Calculated properties

monoclinic Br2 Cl1 Cs2 I3 Mg2 (Pm, no. 6); r2SCAN meta-GGA (remark: doubtful: it includes the strain energy of another functional's geometry); energy of mixing from Cs2Mg2Br3I3 and Cs2Mg2Cl3I3 in the Pm structure 2.158 meV/atom